Relaxed structures from a DFT study of Se on O's site in ZnO (P63mc)

They can include metastable forms and reference structures, such as a clean host or a free molecule. Learned potentials proposed many of the starting structures, and made any amorphous part.

A periodic cell (O149SeZn150), relaxed in HSE06:
300
Lattice="16.2469 0 0 -8.1234 14.0702 0 0 0 15.663" pbc="T T T"
Zn -0.039 1.892 0.036
Zn 6.537 1.892 0.036
Zn 9.759 1.882 0.005
Zn 12.986 1.882 0.005
Zn 1.591 4.716 0.036
Zn 4.906 4.716 0.036
Zn -0.011 7.512 0.005
Zn 3.249 7.512 0.003
Zn 6.509 7.512 0.005
Zn -1.624 10.306 0.005
Zn 1.625 10.319 0.005
Zn 4.873 10.319 0.005
Zn 8.122 10.306 0.005
Zn -6.505 13.092 0.036
Zn -3.244 13.092 0.036
Zn 0.006 13.129 0.003
Zn 3.249 13.132 0.005
Zn 6.492 13.129 0.003
O -0.016 1.882 2.012
O 3.249 1.877 1.951
O 6.513 1.882 2.012
O 9.753 1.88 1.987
O 12.992 1.88 1.987
O -1.634 4.696 1.975
O 1.612 4.701 2.012
O 4.886 4.701 2.012
O 8.132 4.696 1.975
O 11.372 4.692 1.982
O -3.251 7.504 1.982
O -0.006 7.508 1.987
O 3.249 7.511 1.986
O 6.504 7.508 1.987
O 9.749 7.504 1.982
O -4.875 10.308 1.975
O -1.625 10.312 1.987
O 1.624 10.319 1.989
O 4.874 10.319 1.989
O 8.123 10.312 1.987
O -6.502 13.117 2.012
O -3.247 13.117 2.012
O 0.005 13.13 1.986
O 3.249 13.133 1.989
O 6.493 13.13 1.986
Zn 1.629 0.941 2.585
Zn 4.869 0.941 2.585
Zn 8.137 0.932 2.614
Zn 11.372 0.938 2.615
Zn 14.608 0.932 2.614
Zn 3.249 3.747 2.585
Zn -0.017 3.762 2.612
Zn 6.515 3.762 2.612
Zn 9.75 3.756 2.61
Zn 12.994 3.756 2.61
Zn -1.629 6.567 2.61
Zn 1.623 6.582 2.614
Zn 4.875 6.582 2.614
Zn 8.127 6.567 2.61
Zn 11.372 6.567 2.607
Zn -3.251 9.377 2.61
Zn 0 9.381 2.615
Zn 3.249 9.385 2.615
Zn 6.498 9.381 2.615
Zn 9.749 9.377 2.61
Zn -4.875 12.176 2.612
Zn -1.612 12.186 2.614
Zn 1.628 12.193 2.615
Zn 4.87 12.193 2.615
Zn 8.11 12.186 2.614
O 1.622 0.937 4.582
O 4.876 0.937 4.582
O 8.136 0.932 4.593
O 11.372 0.938 4.598
O 14.609 0.932 4.593
O -0.014 3.76 4.589
O 3.249 3.755 4.582
O 6.511 3.76 4.589
O 9.749 3.754 4.595
O 12.995 3.754 4.595
O -1.627 6.567 4.595
O 1.624 6.581 4.593
O 4.874 6.581 4.593
O 8.125 6.567 4.595
O 11.372 6.567 4.593
O -3.25 9.379 4.595
O 0 9.381 4.598
O 3.249 9.384 4.598
O 6.498 9.381 4.598
O 9.748 9.379 4.595
O -4.875 12.18 4.589
O -1.613 12.187 4.593
O 1.627 12.193 4.598
O 4.871 12.193 4.598
O 8.111 12.187 4.593
Zn -0.012 1.88 5.184
Zn 3.249 1.877 5.192
Zn 6.51 1.88 5.184
Zn 9.751 1.88 5.223
Zn 12.994 1.88 5.223
Zn -1.632 4.694 5.227
Zn 1.615 4.699 5.184
Zn 4.883 4.699 5.184
Zn 8.129 4.694 5.227
Zn 11.372 4.692 5.221
Zn -3.251 7.504 5.221
Zn -0.005 7.506 5.223
Zn 3.249 7.51 5.224
Zn 6.502 7.506 5.223
Zn 9.749 7.504 5.221
Zn -4.875 10.311 5.227
Zn -1.626 10.315 5.223
Zn 1.624 10.319 5.223
Zn 4.874 10.319 5.223
Zn 8.124 10.315 5.223
Zn -6.502 13.121 5.184
Zn -3.247 13.121 5.184
Zn 0.004 13.13 5.224
Zn 3.249 13.133 5.223
Zn 6.494 13.13 5.224
O -0.027 1.889 7.166
O 3.249 1.877 7.192
O 6.524 1.889 7.166
O 9.752 1.88 7.205
O 12.993 1.88 7.205
O -1.629 4.693 7.21
O 1.6 4.707 7.166
O 4.898 4.707 7.166
O 8.126 4.693 7.21
O 11.372 4.692 7.205
O -3.251 7.504 7.205
O -0.005 7.507 7.205
O 3.249 7.505 7.207
O 6.503 7.507 7.205
O 9.749 7.504 7.205
O -4.875 10.315 7.21
O -1.626 10.314 7.205
O 1.625 10.319 7.207
O 4.872 10.319 7.207
O 8.123 10.314 7.205
O -6.501 13.104 7.166
O -3.248 13.104 7.166
O 0 13.132 7.207
O 3.249 13.132 7.207
O 6.498 13.132 7.207
Zn 1.584 0.916 7.721
Zn 4.913 0.916 7.721
Zn 3.249 3.799 7.721
Zn 8.128 0.94 7.827
Zn 11.372 0.937 7.827
Zn 14.617 0.94 7.827
Zn 0 3.752 7.825
Zn 6.498 3.752 7.825
Zn 9.749 3.754 7.832
Zn 12.996 3.754 7.832
Zn -1.627 6.567 7.832
Zn 1.621 6.57 7.827
Zn 4.877 6.57 7.827
Zn 8.125 6.567 7.832
Zn 11.372 6.567 7.83
Zn -3.25 9.379 7.832
Zn 0.001 9.381 7.827
Zn 3.249 9.381 7.832
Zn 6.497 9.381 7.827
Zn 9.748 9.379 7.832
Zn -4.875 12.196 7.825
Zn -1.624 12.19 7.827
Zn 1.624 12.195 7.832
Zn 4.873 12.195 7.832
Zn 8.122 12.19 7.827
O 1.569 0.907 9.693
O 4.929 0.907 9.693
O 3.249 3.817 9.693
O 8.129 0.936 9.81
O 11.372 0.936 9.81
O 14.615 0.936 9.81
O 0.012 3.746 9.815
O 6.486 3.746 9.815
O 9.745 3.756 9.816
O 12.999 3.756 9.816
O -1.627 6.563 9.816
O 1.623 6.574 9.81
O 4.875 6.574 9.81
O 8.124 6.563 9.816
O 11.372 6.567 9.813
O -3.254 9.381 9.816
O 0.001 9.382 9.81
O 3.249 9.383 9.816
O 6.496 9.382 9.81
O 9.752 9.381 9.816
O -4.875 12.209 9.815
O -1.62 12.19 9.81
O 1.626 12.194 9.816
O 4.872 12.194 9.816
O 8.118 12.19 9.81
Zn 3.249 1.877 10.035
Zn 0.007 1.864 10.435
Zn 6.49 1.864 10.435
Zn 9.75 1.878 10.431
Zn 12.995 1.878 10.431
Zn -1.616 4.685 10.44
Zn 1.639 4.69 10.435
Zn 4.859 4.69 10.435
Zn 8.113 4.685 10.44
Zn 11.372 4.692 10.438
Zn -3.251 7.504 10.438
Zn -0.003 7.506 10.431
Zn 3.249 7.505 10.436
Zn 6.501 7.506 10.431
Zn 9.749 7.504 10.438
Zn -4.875 10.33 10.44
Zn -1.625 10.316 10.431
Zn 1.623 10.318 10.436
Zn 4.875 10.318 10.436
Zn 8.123 10.316 10.431
Zn -6.506 13.146 10.435
Zn -3.243 13.146 10.436
Zn 0 13.133 10.436
Zn 3.249 13.134 10.436
Zn 6.498 13.133 10.436
O -0.106 1.868 12.424
Se 3.249 1.877 12.389
O 6.604 1.868 12.424
O 9.78 1.888 12.416
O 12.965 1.888 12.416
O -1.624 4.69 12.427
O 8.121 4.69 12.427
O 11.372 4.696 12.423
O 1.579 4.787 12.424
O 4.919 4.787 12.424
O -3.254 7.502 12.423
O -0.026 7.527 12.416
O 3.249 7.525 12.428
O 6.524 7.527 12.416
O 9.752 7.502 12.423
O -4.875 10.321 12.427
O -1.619 10.286 12.416
O 1.625 10.319 12.424
O 4.873 10.319 12.424
O 8.117 10.286 12.416
O -6.56 13.046 12.424
O -3.189 13.046 12.424
O 0.017 13.123 12.428
O 3.249 13.132 12.424
O 6.481 13.123 12.428
Zn 0.01 3.747 13.045
Zn 6.488 3.747 13.045
Zn 9.749 3.759 13.043
Zn 12.996 3.759 13.043
Zn -1.631 6.565 13.043
Zn 8.129 6.565 13.043
Zn 11.372 6.567 13.048
Zn -3.255 9.377 13.043
Zn 9.753 9.377 13.043
Zn -4.875 12.207 13.045
Zn 8.203 0.925 13.059
Zn 11.372 0.933 13.054
Zn 14.541 0.925 13.059
Zn 1.596 6.643 13.059
Zn 4.902 6.643 13.059
Zn 0.004 9.383 13.054
Zn 3.249 9.396 13.053
Zn 6.494 9.383 13.054
Zn -1.573 12.132 13.059
Zn 8.071 12.132 13.059
Zn 1.637 12.187 13.053
Zn 4.861 12.187 13.053
Zn 1.344 0.777 13.172
Zn 5.154 0.777 13.172
Zn 3.249 4.076 13.172
O 8.141 0.935 15.045
O 11.372 0.934 15.039
O 14.604 0.935 15.045
O -0.002 3.754 15.039
O 6.5 3.754 15.039
O 9.751 3.752 15.032
O 12.994 3.752 15.032
O -1.626 6.57 15.032
O 1.619 6.584 15.045
O 4.879 6.584 15.045
O 8.124 6.57 15.032
O 11.372 6.567 15.036
O -3.248 9.378 15.032
O 0.004 9.383 15.039
O 3.249 9.386 15.039
O 6.494 9.383 15.039
O 9.746 9.378 15.032
O -4.875 12.193 15.039
O -1.613 12.181 15.045
O 1.629 12.192 15.039
O 4.869 12.192 15.039
O 8.111 12.181 15.045
O 1.568 0.906 15.126
O 4.93 0.906 15.126
O 3.249 3.818 15.126
Zn 3.249 1.877 15.597
Zn -1.633 4.695 15.651
Zn 8.131 4.695 15.651
Zn 11.372 4.693 15.659
Zn -3.252 7.504 15.659
Zn 9.749 7.504 15.659
Zn -4.875 10.31 15.652

A periodic cell (O149SeZn150, charge +2), relaxed in DD-r2SCAN (23.1% exact exchange):
300
Lattice="16.1289 0 0 -8.0644 13.968 0 0 0 15.5288" pbc="T T T"
Zn 9.645 1.87 -0.001
Zn 3.441 2.071 0.024
Zn 4.884 4.732 0.001
Zn 11.254 4.677 0.01
Zn -3.249 7.474 -0.001
Zn 8.021 10.166 0.001
Zn -6.525 12.745 0.024
Zn 12.756 1.895 0.078
Zn 1.604 4.695 0.064
Zn -1.715 4.766 0.078
Zn 6.413 13.025 0.064
Zn -0.415 2.102 0.316
O 3.187 1.87 1.937
O -6.478 13.066 1.937
O 6.427 1.866 1.955
O 9.657 1.87 1.966
O 12.872 1.874 2.037
O -1.639 4.677 2.037
O 1.594 4.661 2.026
O 4.825 4.657 1.967
O 8.056 4.66 1.956
O 11.274 4.665 1.976
O -3.243 7.463 1.966
O -0.014 7.458 1.966
O 3.219 7.454 1.959
O 6.448 7.451 1.964
O 9.669 7.454 1.956
O 1.604 10.248 1.959
O 4.831 10.246 1.958
O -4.855 10.262 1.955
O -1.625 10.252 1.951
O 8.057 10.254 1.967
O -0.014 13.043 1.951
O 3.211 13.044 1.966
O -3.251 13.051 1.953
O 6.438 13.05 2.026
O -0.08 1.908 2.18
Zn 4.824 0.936 2.582
Zn 8.047 0.931 2.576
Zn 11.244 0.924 2.613
Zn 1.577 0.952 2.622
Zn 3.22 3.745 2.614
Zn 6.45 3.732 2.574
Zn 9.662 3.73 2.591
Zn 12.868 3.745 2.634
Zn 4.831 6.531 2.581
Zn 8.061 6.52 2.58
Zn 11.278 6.528 2.591
Zn -1.63 6.561 2.613
Zn 1.605 6.553 2.592
Zn -3.235 9.327 2.576
Zn -0.011 9.326 2.579
Zn 3.215 9.318 2.577
Zn 6.437 9.312 2.581
Zn 9.67 9.309 2.574
Zn -4.85 12.116 2.582
Zn -1.624 12.112 2.561
Zn 1.595 12.108 2.579
Zn 4.805 12.095 2.592
Zn 8.044 12.1 2.614
Zn 14.435 0.912 2.721
Zn -0.024 3.804 2.721
O 4.828 0.94 4.548
O 8.062 0.929 4.542
O 6.455 3.728 4.539
O 4.834 6.524 4.547
O 8.064 6.518 4.547
O -3.225 9.315 4.542
O -0.003 9.315 4.548
O 3.22 9.315 4.545
O 6.444 9.313 4.547
O 9.676 9.307 4.539
O -4.852 12.111 4.548
O -1.613 12.106 4.53
O 1.609 12.106 4.548
O 1.604 0.936 4.607
O 11.278 0.927 4.576
O 3.228 3.722 4.576
O 9.675 3.724 4.558
O 12.891 3.732 4.596
O -1.615 6.53 4.576
O 1.609 6.535 4.558
O 11.29 6.521 4.558
O 4.823 12.1 4.558
O 8.068 12.105 4.576
O 14.508 0.933 4.682
O -0.006 3.731 4.682
Zn 6.46 1.87 5.148
Zn -4.841 10.231 5.148
Zn -3.217 13.032 5.135
Zn 3.235 1.868 5.192
Zn 9.664 1.865 5.179
Zn 12.861 1.878 5.208
Zn -1.648 4.684 5.208
Zn 1.632 4.691 5.18
Zn 4.858 4.669 5.158
Zn 8.065 4.66 5.169
Zn 11.271 4.667 5.193
Zn 6.452 7.449 5.161
Zn 9.674 7.447 5.169
Zn -3.235 7.46 5.179
Zn -0.002 7.464 5.186
Zn 3.228 7.461 5.171
Zn -1.613 10.246 5.16
Zn 1.609 10.245 5.165
Zn 4.829 10.235 5.171
Zn 8.063 10.22 5.158
Zn -6.452 13.025 5.192
Zn -0.003 13.035 5.16
Zn 3.212 13.031 5.186
Zn 6.431 13.003 5.18
Zn -0.002 1.864 5.257
O 6.484 1.871 7.115
O 9.688 1.864 7.148
O 1.633 4.682 7.147
O 4.868 4.665 7.124
O 8.078 4.655 7.138
O -3.222 7.439 7.148
O 6.462 7.443 7.128
O 9.685 7.438 7.138
O 3.234 7.452 7.139
O -4.83 10.211 7.115
O -1.608 10.237 7.13
O 1.615 10.241 7.136
O 4.84 10.235 7.139
O 8.071 10.213 7.124
O -3.203 13.023 7.103
O 0.008 13.035 7.13
O 6.439 13.006 7.147
O 3.256 1.864 7.185
O 12.889 1.872 7.177
O -1.628 4.663 7.177
O 11.295 4.653 7.161
O 0.002 7.446 7.155
O -6.438 13.01 7.185
O 3.229 13.037 7.155
O 0.032 1.844 7.319
Zn 1.696 0.883 7.736
Zn 4.909 0.906 7.704
Zn 14.45 0.88 7.715
Zn 6.471 3.726 7.75
Zn 0.011 3.807 7.715
Zn 3.254 3.769 7.718
Zn 4.85 6.528 7.748
Zn 6.449 9.297 7.748
Zn 9.686 9.294 7.75
Zn -4.782 12.058 7.704
Zn -1.591 12.093 7.747
Zn 8.04 12.059 7.718
Zn 8.082 0.924 7.75
Zn 11.278 0.923 7.784
Zn 9.681 3.724 7.766
Zn 12.893 3.731 7.798
Zn -1.612 6.533 7.784
Zn 1.624 6.547 7.775
Zn 8.07 6.515 7.752
Zn 11.293 6.516 7.766
Zn -3.211 9.299 7.75
Zn 0.005 9.314 7.756
Zn 3.225 9.312 7.757
Zn 1.613 12.099 7.756
Zn 4.819 12.081 7.775
O 4.928 0.894 9.673
O 8.106 0.92 9.72
O 14.522 0.9 9.733
O 0.03 3.735 9.733
O 6.465 3.718 9.722
O 9.696 3.72 9.737
O 3.246 3.79 9.687
O 1.621 6.517 9.744
O 4.847 6.532 9.716
O 8.075 6.512 9.723
O 11.304 6.504 9.737
O -3.195 9.281 9.72
O 0.013 9.301 9.726
O 3.229 9.31 9.726
O 6.444 9.298 9.716
O 9.69 9.304 9.722
O -4.762 12.046 9.673
O -1.585 12.089 9.717
O 1.628 12.1 9.726
O 4.844 12.099 9.744
O 8.017 12.055 9.687
O 11.325 0.926 9.755
Zn 0.011 1.856 9.787
O 12.932 3.708 9.77
O -1.592 6.491 9.755
O 1.678 0.893 9.89
Zn 3.428 1.959 10.176
Zn -6.435 12.813 10.176
Zn 6.517 1.861 10.34
Zn 9.704 1.86 10.348
Zn 4.881 4.689 10.34
Zn 8.082 4.653 10.341
Zn -3.211 7.427 10.348
Zn 6.465 7.442 10.337
Zn 9.688 7.435 10.341
Zn 3.237 7.455 10.345
Zn -4.805 10.187 10.34
Zn -1.596 10.231 10.34
Zn 1.619 10.239 10.343
Zn 4.84 10.23 10.345
Zn 8.057 10.189 10.34
Zn -3.187 13.014 10.331
Zn 0.019 13.028 10.34
Zn 12.92 1.854 10.386
Zn -1.597 4.645 10.386
Zn 11.305 4.647 10.36
Zn 1.636 4.674 10.367
Zn 0.01 7.451 10.357
Zn 3.229 13.027 10.357
Zn 6.447 13.008 10.367
Zn 1.851 0.794 12.023
O 3.367 1.923 12.162
O -6.433 12.884 12.162
O 6.496 1.866 12.307
O 9.718 1.861 12.317
O 1.609 4.618 12.34
O 11.325 4.635 12.333
O 4.862 4.667 12.305
O 8.084 4.652 12.311
O -3.205 7.415 12.317
O 0.009 7.431 12.327
O 3.227 7.442 12.316
O 6.463 7.443 12.304
O 9.691 7.434 12.311
O -4.819 10.202 12.307
O -1.606 10.238 12.31
O 1.617 10.241 12.312
O 4.845 10.245 12.316
O 8.066 10.216 12.305
O -3.231 13.039 12.303
O 0.007 13.033 12.31
O 3.246 13.038 12.327
O 6.482 13.058 12.34
O 12.998 1.844 12.362
O -1.55 4.582 12.362
Zn 4.897 0.93 12.913
Zn 8.105 0.925 12.923
Zn 11.319 0.929 12.938
Zn 3.261 3.738 12.921
Zn 6.472 3.729 12.925
Zn 9.692 3.723 12.933
Zn -1.597 6.494 12.938
Zn 1.626 6.517 12.947
Zn 4.85 6.53 12.927
Zn 8.072 6.514 12.926
Zn 11.299 6.506 12.933
Zn -3.2 9.28 12.923
Zn 0.008 9.305 12.929
Zn 3.227 9.311 12.928
Zn 6.447 9.296 12.927
Zn 9.684 9.292 12.925
Zn -4.809 12.056 12.913
Zn -1.602 12.099 12.923
Zn 1.622 12.101 12.929
Zn 4.846 12.094 12.946
Zn 8.07 12.068 12.921
Zn 12.92 3.715 12.981
Zn 14.493 0.863 13.103
O 0.369 1.649 13.073
Zn 0.047 3.779 13.103
Se 1.337 1.09 14.589
O 8.058 0.925 14.891
O 11.24 0.927 14.904
O 4.849 0.953 14.888
O 6.444 3.732 14.9
O 9.667 3.726 14.903
O 3.245 3.852 14.892
O 1.599 6.527 14.914
O 8.059 6.521 14.897
O 11.284 6.526 14.903
O -1.634 6.563 14.904
O 4.836 6.558 14.894
O -3.224 9.32 14.891
O -0.008 9.324 14.897
O 3.21 9.321 14.896
O 6.415 9.294 14.894
O 9.667 9.314 14.9
O 7.964 12.025 14.892
O -4.853 12.085 14.888
O -1.64 12.121 14.893
O 1.598 12.107 14.897
O 4.824 12.113 14.914
O 14.376 0.948 15.038
O 12.881 3.737 14.951
O -0.085 3.837 15.038
Zn 6.487 1.874 15.518
Zn 8.063 4.664 15.517
Zn 6.453 7.448 15.526
Zn 9.669 7.446 15.517
Zn -0.009 7.472 15.525
Zn 3.216 7.467 15.518
Zn -4.831 10.206 15.518
Zn 1.603 10.249 15.519
Zn 4.819 10.243 15.518
Zn -1.615 10.256 15.511
Zn -3.245 13.047 15.514
Zn -0.012 13.032 15.511
Zn 3.202 13.033 15.525

A periodic cell (O149SeZn150, charge +1, net moment 1 μB), relaxed in DD-r2SCAN (23.1% exact exchange):
300
Lattice="16.1289 0 0 -8.0644 13.968 0 0 0 15.5288" pbc="T T T"
Zn -0.03 1.876 0.039
Zn 6.486 1.877 0.043
Zn 9.688 1.867 0.005
Zn 12.894 1.867 0.004
Zn 1.585 4.674 0.039
Zn 4.867 4.675 0.04
Zn -0.009 7.455 0.004
Zn 3.226 7.459 0.005
Zn 6.461 7.455 0.004
Zn -1.612 10.231 0.005
Zn 1.614 10.244 0.002
Zn 4.837 10.244 0.001
Zn 8.064 10.232 0.004
Zn -6.454 13.003 0.04
Zn -3.221 13 0.043
Zn 0.008 13.032 0.007
Zn 3.226 13.035 0.002
Zn 6.443 13.032 0.005
O 0 1.861 1.997
O 3.225 1.862 1.964
O 6.453 1.862 2.002
O 9.679 1.864 1.971
O 12.902 1.864 1.969
O -1.616 4.657 1.959
O 1.614 4.656 1.997
O 4.838 4.656 1.998
O 8.067 4.658 1.96
O 11.29 4.656 1.961
O -3.227 7.449 1.961
O -0.003 7.449 1.969
O 6.454 7.45 1.969
O 9.677 7.449 1.961
O 3.225 7.453 1.97
O -4.839 10.24 1.96
O -1.614 10.241 1.971
O 1.612 10.243 1.969
O 4.839 10.243 1.969
O 8.065 10.241 1.969
O -6.452 13.037 1.998
O -3.225 13.036 2.002
O 0.003 13.035 1.972
O 3.225 13.037 1.969
O 6.448 13.035 1.97
Zn 1.618 0.934 2.608
Zn 4.834 0.934 2.608
Zn 8.077 0.925 2.593
Zn 11.29 0.93 2.588
Zn 14.504 0.925 2.59
Zn -0.014 3.732 2.592
Zn 3.226 3.719 2.608
Zn 6.465 3.733 2.594
Zn 9.68 3.728 2.584
Zn 12.9 3.728 2.583
Zn -1.618 6.519 2.583
Zn 1.612 6.531 2.59
Zn 4.839 6.531 2.59
Zn 8.069 6.519 2.583
Zn 11.29 6.518 2.579
Zn -3.228 9.308 2.584
Zn 0.001 9.312 2.588
Zn 3.225 9.316 2.588
Zn 6.45 9.312 2.587
Zn 9.679 9.308 2.583
Zn -4.839 12.09 2.594
Zn -1.602 12.098 2.593
Zn 1.617 12.103 2.589
Zn 4.834 12.103 2.588
Zn 8.053 12.098 2.59
O 11.29 6.518 4.548
O 1.619 0.936 4.59
O 4.83 0.936 4.59
O 8.072 0.926 4.559
O 11.289 0.93 4.555
O 14.507 0.926 4.556
O -0.011 3.731 4.555
O 3.225 3.717 4.59
O 6.461 3.73 4.558
O 9.678 3.726 4.552
O 12.901 3.726 4.552
O -1.615 6.519 4.552
O 1.612 6.529 4.556
O 4.838 6.529 4.556
O 8.065 6.519 4.552
O -3.227 9.311 4.552
O 0.001 9.313 4.555
O 3.225 9.315 4.556
O 6.449 9.313 4.555
O 9.677 9.311 4.552
O -4.839 12.095 4.558
O -1.605 12.101 4.559
O 1.614 12.105 4.556
O 4.836 12.104 4.556
O 8.055 12.101 4.556
Zn -0.021 1.87 5.151
Zn 3.225 1.863 5.218
Zn 6.469 1.869 5.154
Zn 9.682 1.866 5.171
Zn 12.897 1.866 5.17
Zn -1.624 4.662 5.176
Zn 1.596 4.67 5.151
Zn 4.854 4.67 5.152
Zn 8.074 4.662 5.177
Zn 11.29 4.659 5.168
Zn -3.229 7.448 5.168
Zn 9.679 7.448 5.168
Zn -0.007 7.453 5.17
Zn 3.225 7.457 5.175
Zn 6.457 7.453 5.17
Zn -4.839 10.231 5.177
Zn -1.614 10.237 5.171
Zn 1.613 10.244 5.172
Zn 4.837 10.244 5.172
Zn 8.064 10.237 5.17
Zn -6.456 13.016 5.152
Zn -3.223 13.017 5.154
Zn 0.006 13.033 5.176
Zn 3.225 13.036 5.172
Zn 6.444 13.033 5.175
O -0.032 1.876 7.124
O 6.478 1.875 7.128
O 9.682 1.867 7.14
O 12.895 1.868 7.139
O -1.619 4.66 7.145
O 1.585 4.676 7.124
O 4.864 4.676 7.125
O 8.069 4.659 7.146
O 11.289 4.658 7.138
O -3.229 7.449 7.138
O 9.678 7.449 7.138
O -0.009 7.454 7.139
O 3.225 7.451 7.144
O 6.458 7.453 7.139
O -4.839 10.238 7.146
O -1.615 10.237 7.14
O 1.613 10.244 7.142
O 4.837 10.244 7.142
O 8.065 10.235 7.139
O -6.456 13.004 7.125
O -3.224 13.008 7.128
O 0 13.037 7.146
O 3.225 13.036 7.142
O 6.45 13.037 7.144
O 3.223 1.864 7.247
Zn 1.534 0.887 7.664
Zn 4.911 0.889 7.672
Zn 3.224 3.815 7.664
Zn 8.084 0.929 7.759
Zn 11.289 0.929 7.753
Zn 14.493 0.928 7.758
Zn -0.013 3.732 7.761
Zn 6.462 3.732 7.762
Zn 9.682 3.728 7.758
Zn 12.897 3.728 7.758
Zn -1.619 6.522 7.758
Zn 1.603 6.539 7.758
Zn 4.846 6.539 7.757
Zn 8.069 6.522 7.758
Zn 11.289 6.519 7.755
Zn -3.227 9.306 7.758
Zn 0.001 9.314 7.753
Zn 3.225 9.316 7.759
Zn 6.449 9.313 7.753
Zn 9.676 9.306 7.758
Zn -4.84 12.092 7.762
Zn -1.601 12.09 7.759
Zn 1.615 12.104 7.76
Zn 4.834 12.104 7.759
Zn 8.05 12.089 7.757
O 1.564 0.905 9.663
O 4.873 0.911 9.675
O 8.069 0.927 9.729
O 11.288 0.928 9.722
O 14.505 0.926 9.727
Zn 3.215 1.869 9.741
O 0.009 3.719 9.736
O 6.441 3.719 9.737
O 9.674 3.727 9.729
O 12.904 3.727 9.728
O 3.224 3.78 9.662
O -1.615 6.516 9.728
O 1.612 6.53 9.727
O 4.838 6.529 9.727
O 8.064 6.516 9.728
O 11.289 6.519 9.725
O -3.229 9.313 9.729
O 0.002 9.315 9.722
O 3.225 9.315 9.73
O 6.447 9.314 9.722
O 9.679 9.313 9.728
O -4.84 12.117 9.737
O -1.607 12.103 9.729
O 1.613 12.105 9.731
O 4.835 12.105 9.73
O 8.054 12.101 9.727
Zn -0.024 1.862 10.349
Zn 9.683 1.865 10.338
Zn 12.892 1.866 10.337
Zn -1.615 4.657 10.348
Zn 1.601 4.676 10.349
Zn 4.848 4.676 10.348
Zn 8.065 4.657 10.349
Zn 11.289 4.659 10.343
Zn -3.229 7.449 10.343
Zn 9.679 7.448 10.343
Zn -0.008 7.457 10.337
Zn 3.225 7.458 10.347
Zn 6.458 7.456 10.337
Zn -4.84 10.242 10.349
Zn -1.613 10.236 10.338
Zn 1.611 10.244 10.343
Zn 4.838 10.243 10.342
Zn 8.062 10.234 10.337
Zn -6.465 13.018 10.348
Zn 0.005 13.034 10.349
Zn 3.224 13.038 10.343
Zn 6.444 13.033 10.347
Zn 6.47 1.863 10.353
Zn -3.217 13.02 10.353
O -0.109 1.86 12.321
Se 3.225 1.863 12.262
O 6.558 1.86 12.324
O 9.709 1.876 12.307
O 12.869 1.876 12.306
O -1.614 4.657 12.318
O 8.065 4.657 12.319
O 11.29 4.662 12.313
O 1.56 4.752 12.321
O 4.893 4.753 12.32
O -3.232 7.447 12.313
O 9.682 7.446 12.313
O -0.029 7.472 12.306
O 3.225 7.463 12.324
O 6.48 7.472 12.306
O -4.839 10.242 12.319
O -1.609 10.208 12.307
O 1.612 10.243 12.316
O 4.839 10.243 12.316
O 8.059 10.207 12.306
O -6.508 12.941 12.32
O -3.17 12.945 12.324
O 0.011 13.03 12.325
O 3.225 13.037 12.316
O 6.439 13.03 12.324
Zn 11.289 0.925 12.941
Zn -0.006 3.728 12.942
Zn 6.457 3.727 12.944
Zn 9.682 3.733 12.931
Zn 12.897 3.733 12.93
Zn -1.624 6.519 12.93
Zn 8.074 6.519 12.931
Zn 11.29 6.518 12.933
Zn -3.231 9.303 12.931
Zn 0.004 9.316 12.941
Zn 3.225 9.328 12.938
Zn 6.446 9.315 12.941
Zn 9.682 9.303 12.931
Zn -4.838 12.099 12.944
Zn 1.626 12.098 12.939
Zn 4.824 12.098 12.938
Zn 1.275 0.734 13.04
Zn 8.158 0.917 12.952
Zn 14.42 0.917 12.951
Zn 3.227 4.116 13.04
Zn 1.577 6.608 12.951
Zn 4.874 6.609 12.951
Zn -1.554 12.032 12.952
Zn 8.004 12.029 12.951
Zn 5.168 0.741 13.051
O 1.585 0.914 14.949
O 8.072 0.928 14.919
O 11.291 0.927 14.91
O 14.511 0.929 14.918
O 0.005 3.722 14.914
O 6.447 3.721 14.916
O 9.678 3.723 14.903
O 12.903 3.723 14.902
O 3.226 3.757 14.949
O -1.612 6.519 14.902
O 1.612 6.524 14.917
O 4.839 6.524 14.918
O 8.063 6.52 14.903
O 11.29 6.518 14.904
O -3.224 9.312 14.903
O 0.003 9.313 14.91
O 3.226 9.314 14.907
O 6.448 9.314 14.91
O 9.675 9.312 14.903
O -4.838 12.111 14.916
O -1.607 12.1 14.919
O 1.615 12.104 14.908
O 4.836 12.104 14.907
O 8.06 12.102 14.918
O 4.873 0.911 14.964
Zn 3.229 1.86 15.521
Zn -1.621 4.66 15.518
Zn 8.072 4.661 15.519
Zn 11.29 4.658 15.521
Zn -3.227 7.448 15.521
Zn 9.678 7.449 15.52
Zn -4.839 10.234 15.519
